DFT results

According to r2SCAN+rVV10, Cu2PbS4Si [#31] (treated as non-magnetic) has a formation energy per atom of -0.56 eV atom⁻¹. According to r2SCAN, the (101) surface of Ti5SbTe2 [I4/mcm] has a workfunction of 3.84 eV. According to r2SCAN, AuNiSn2 [#164] has a volume of 19.5 Å3/atom. At the PET-MAD corrected by r2SCAN, by classical dynamics level, BiCuS2 [#156] (element: Cu, temperature: 600, vacancies: 0) (remark: an upper limit) shows a log Cu tracer diffusivity (or upper bound) in the defect-free crystal at 600 K of -6.75 log₁₀ of cm²/s and a log₁₀ Cu-ion conductivity (or upper bound) of the defect-free crystal at 600 K from MD with a DFT-corrected potential of -1.98 S/cm.